First-principles data

Crystal	Space group	System	Theory	Density of states within about 0.2 eV of the Fermi energy [states/eV per atom]
GaAl₂PAs₂	Immm	(001) surface, 17.0 Å film	PBEsol	0.399